First-principles data

We ran HSEsol on ScLuCl3 in C2/m and found that its net spin moment is 0.00 μ_B/atom.

When MnP-type nickel germanide (spin polarization neglected) is calculated with r2SCAN, the formation energy from the elements is -0.26 eV atom⁻¹.

We ran r2SCAN on ReTeSe in F-43m and found that its formation energy from the elements is -0.31 eV atom⁻¹.

When LiNiP3O9 in R3 is calculated with r²SCAN+U, the theoretical density is 2.53 g/cm³.

When SrZrSe3 in Pnma is calculated with r²SCAN+D3, the formation energy from the elements is -1.91 eV atom⁻¹.

We ran HSE06 on PtBaK2Se5 in P21/m and found that its computed smallest valence-to-conduction band separation at the same k-point is 1.99 eV.

We ran PBE on Y5Al3 in P63/mcm and found that its volume is 27.4 Å³/atom.

We ran r2SCAN on TaHf2LuO8 in P2/c and found that its formation energy from the elements is -3.62 eV atom⁻¹.

We ran r²SCAN+rVV10 on HgCs3Cl5 in P2221 and found that its formation energy from the elements is -1.82 eV atom⁻¹.

When BiUPa2 in P4/mmm is calculated with r2SCAN, the largest local moment is 1.92 Bohr magnetons, the μ0M is 0.00 T, the Fermi-level spin polarization magnitude is 0.0 % and the min(E_non-FM) − EFM is -65 meV per magnetic atom.

When copper aluminum disulfide in Pnma is calculated with PBE, the formation energy from the elements is -0.76 eV atom⁻¹.

We ran r²SCAN+U fit to orders, mean field on TcVF6 in R-3 (transition: Curie) and found that its MFA Curie temperature from a fit to different magnetic orderings is 415 K.

We ran r²SCAN+rVV10 on GeOF2 in Cmc21 and found that its net spin moment is 0.00 μ_B/atom.

We ran PBE on RhRbO2 in R-3m and found that its volume is 13.9 Å³/atom.

We ran HSE06 on MnBe2O3 in Cc and found that its computed smallest valence-to-conduction band separation at the same k-point is 4.63 eV.

Experiment gives In2Se3 (phase not stated) an electronic permittivity of 9.53. When gamma-indium(III) selenide is calculated with r2SCAN, the electronic contribution to the dielectric constant from r2SCAN is 6.80.